First-principles data

## Ba<sub>2</sub>Pt<sub>4</sub>CuGe<sub>3</sub> [P-4m2, tetragonal]
PET-MAD-S 1.6 (machine-learned potential) results
bulk modulus: 97 GPa

## BaSmFe2O5 [P4/mmm]
SevenNet-0 (machine-learned potential) results
bulk modulus: 113 GPa

## MnRu<sub>3</sub>Ga<sub>4</sub> [P4/mmm, tetragonal]
DFT-HSE06 results
remark: doubtful
bulk modulus: 162 GPa

## Pd5PbSb [P4/mmm]
PET-MAD-S 1.6 (machine-learned potential) results
bulk modulus: 124 GPa